Compound; Space group; Case; Theory; Remark; E_vac − E_CBM [eV]; lab value
ordered Mg₀.₅Zn₀.₅Se; -; (11-20)-cut slab, about 8 Å thick; HSE06@PBE; -; 3.32; -
(10-10) In₅AlN₆ surface; #157; 15.6 Å film; PW91; -; 4.81; -
W₃SeS₅; -; atomically thin sheet; PBEsol; doubtful; 3.86; -
(11-20) ordered InP₀.₂As₀.₈ surface; #160; 4.3 Å film; PBE; -; 3.44; -
(001) rock-salt GaN surface; #225; 8.5 Å film; WC; -; 4.53; GaN (P63mc): electron affinity 4.06 eV (approximate)
(001) Na₂CuInP₂ surface; #115; 7.1 Å film; LDA; -; 2.46; -
ε-MoO₃; -; atomically thin sheet, 2 layers; PBEsol; -; 6.80; MoO3 (Pnma): electron affinity 6.4 eV
(11-20) PbSnSSe surface; #160; 8.5 Å film; PBE; -; 3.46; -